{"formula": "gas-phase dissociative ionization e⁻ + ZrMeF → ZrF + CH3⁺ + 2 e⁻", "xc": "PBE0-D3(BJ)//ωB97X-D3(BJ)", "remark": "not checked against measurements; a ground state's spin is unsure", "thermochemical threshold energy at 0 K [eV]": 13.16}